In0.25Al0.75As0.375P0.625/ZnSe1−xTex (x = 0.25) interface, (110) orientation, at the in-plane lattice constant of GaAs by HSE06 with spin–orbit coupling (remark: this method failed a lab check: barrier for electrons) => electron barrier from the first layer into the second 0.0168 eV
AgNbO3/NaTaxNb1−xO3 (x = 0.25) interface, (001) orientation, at the in-plane lattice constant of GdScO3 by a dielectric-dependent hybrid with spin–orbit coupling (remark: this method failed a lab check: barrier for electrons) => electron barrier from the first layer into the second 0.286 eV
ZnxCd1−xSe (x = 0.5625)/ZnSe1−xTex (x = 0.5) interface, (001) orientation, at the in-plane lattice constant of InP by HSE06 with spin–orbit coupling => electron barrier from the first layer into the second 0.688 eV, hole barrier from the first layer into the second -0.527 eV, computed first layer's gap 1.78 eV, computed second layer's gap 1.94 eV
Ge0.9375Sn0.0625/Si0.5Ge0.5 on Si0.5Ge0.5(001) by HSE06 with spin–orbit coupling => electron barrier from the first layer into the second -0.166 eV, hole barrier from the first layer into the second 0.656 eV, computed first layer's gap 0.479 eV, computed second layer's gap 0.968 eV
InAs1−xSbx (x = 0.125)/AlSb interface, (001) orientation, at the in-plane lattice constant of In0.75Al0.25As by HSE06 with spin–orbit coupling => electron barrier from the first layer into the second 1.20 eV, hole barrier from the first layer into the second -0.0987 eV, computed first layer's gap 0.139 eV, computed second layer's gap 1.24 eV
InxGa1−xAs (x = 0.4375)/Al0.5Ga0.5As0.625Sb0.375 interface, (001) orientation, at the in-plane lattice constant of GaAs by HSE06 with spin–orbit coupling => electron barrier from the first layer into the second 0.642 eV, hole barrier from the first layer into the second -0.151 eV, computed first layer's gap 0.784 eV, computed second layer's gap 1.28 eV
ZnO/MgxZn1−xO (x = 0.375) interface, (10−10) orientation, at the in-plane lattice constant of GaN by HSE06 with spin–orbit coupling => electron barrier from the first layer into the second 0.477 eV, computed first layer's gap 2.47 eV, computed second layer's gap 3.33 eV
Si1−xGex (x = 0.1875)/Si1−xGex (x = 0.21875) interface, (001) orientation, at the in-plane lattice constant of Si by HSE06 with spin–orbit coupling => electron barrier from the first layer into the second 0.00846 eV, hole barrier from the first layer into the second -0.0330 eV, computed first layer's gap 0.980 eV, computed second layer's gap 0.956 eV
In0.375Ga0.625As0.625P0.375/InxAl1−xP (x = 0.5625) interface, (001) orientation, at the in-plane lattice constant of GaAs by HSE06 with spin–orbit coupling => electron barrier from the first layer into the second 0.334 eV, hole barrier from the first layer into the second 0.617 eV, computed first layer's gap 1.25 eV, computed second layer's gap 2.20 eV
In0.375Ga0.625As0.125Sb0.875/In0.1875Al0.625Ga0.1875As0.1875Sb0.8125 interface, (001) orientation, at the in-plane lattice constant of GaSb by HSE06 with spin–orbit coupling => electron barrier from the first layer into the second 0.608 eV, hole barrier from the first layer into the second 0.386 eV, computed first layer's gap 0.300 eV, computed second layer's gap 1.29 eV
InAs1−xSbx (x = 0.125)/In0.1875Al0.8125As0.5Sb0.5 interface, (001) orientation, at the in-plane lattice constant of GaSb by HSE06 with spin–orbit coupling => electron barrier from the first layer into the second 1.16 eV, hole barrier from the first layer into the second 0.101 eV, computed first layer's gap 0.135 eV, computed second layer's gap 1.40 eV
GaAs0.3125Sb0.6875/In0.5Al0.5As on In0.25Ga0.75As(001) by HSE06 with spin–orbit coupling => electron barrier from the first layer into the second -0.174 eV, hole barrier from the first layer into the second 0.940 eV, computed first layer's gap 0.727 eV, computed second layer's gap 1.49 eV
InAs/In0.3125Al0.625Ga0.0625As0.375Sb0.625 interface, (001) orientation, at the in-plane lattice constant of InP by HSE06 with spin–orbit coupling => electron barrier from the first layer into the second 1.20 eV, hole barrier from the first layer into the second -0.240 eV, computed first layer's gap 0.319 eV, computed second layer's gap 1.28 eV
Si/Ge1−xSnx (x = 0.0625) interface, (001) orientation, at the in-plane lattice constant of Si0.84Ge0.16 by HSE06 with spin–orbit coupling => electron barrier from the first layer into the second 0.452 eV, hole barrier from the first layer into the second -1.12 eV, computed first layer's gap 1.02 eV, computed second layer's gap 0.359 eV
AlxGa1−xAs (x = 0.1875)/InxAl1−xP (x = 0.1875) interface, (001) orientation, at the in-plane lattice constant of GaAs by HSE06 with spin–orbit coupling => electron barrier from the first layer into the second -0.260 eV, hole barrier from the first layer into the second 0.765 eV, computed first layer's gap 1.53 eV, computed second layer's gap 2.04 eV
Sr0.5Ca0.5HfO3/AgNbO3 on Sr0.5Ca0.5HfO3(001) by a dielectric-dependent hybrid with spin–orbit coupling (remark: this method failed a lab check: barrier for electrons) => electron barrier from the first layer into the second -2.96 eV
PbZrxHf1−xO3 (x = 0.5)/CaxPb1−xZrO3 (x = 0.5) interface, (001) orientation, at the in-plane lattice constant of PrScO3 by a dielectric-dependent hybrid with spin–orbit coupling (remark: this method failed a lab check: barrier for electrons) => electron barrier from the first layer into the second 1.69 eV
In0.5Al0.1875Ga0.3125As/AlAs1−xSbx (x = 0.4375) interface, (001) orientation, at the in-plane lattice constant of InP by HSE06 with spin–orbit coupling => electron barrier from the first layer into the second 0.651 eV, hole barrier from the first layer into the second -0.0290 eV, computed first layer's gap 0.931 eV, computed second layer's gap 1.55 eV
In0.3125Ga0.6875As0.3125Sb0.6875/InxAl1−xAs (x = 0.0625) interface, (001) orientation, at the in-plane lattice constant of InP by HSE06 with spin–orbit coupling => electron barrier from the first layer into the second 0.215 eV, hole barrier from the first layer into the second 1.10 eV, computed second layer's gap 1.66 eV
InxAl1−xAs (x = 0.0625)/GaAs1−xSbx (x = 0.9375) interface, (110) orientation, at the in-plane lattice constant of InP by HSE06 with spin–orbit coupling => electron barrier from the first layer into the second -0.0859 eV, hole barrier from the first layer into the second -1.28 eV, computed first layer's gap 1.80 eV, computed second layer's gap 0.428 eV
β-(AlxGa1−x)2O3 (x = 0.125)/β-(AlxGa1−x)2O3 (x = 0.75) interface, (010) orientation, at the in-plane lattice constant of β-Al0.25Ga1.75O3 by a dielectric-dependent hybrid with spin–orbit coupling => electron barrier from the first layer into the second 1.22 eV, computed first layer's gap 5.31 eV, computed second layer's gap 6.71 eV
Al0.0625Ga0.9375As/In0.4375Al0.5Ga0.0625As0.3125P0.6875 on GaAs(001) by HSE06 with spin–orbit coupling => electron barrier from the first layer into the second 0.191 eV, hole barrier from the first layer into the second 0.501 eV, computed first layer's gap 1.37 eV, computed second layer's gap 2.06 eV
AlN/In0.25Al0.75N on GaN(0001) by HSE06 with spin–orbit coupling => electron barrier from the first layer into the second -1.25 eV, computed first layer's gap 5.08 eV, computed second layer's gap 3.57 eV
Al0.5625Ga0.4375As0.5Sb0.5/InP interface, (001) orientation, at the in-plane lattice constant of InP by HSE06 with spin–orbit coupling => electron barrier from the first layer into the second -0.746 eV, hole barrier from the first layer into the second 0.602 eV, computed first layer's gap 1.53 eV, computed second layer's gap 1.38 eV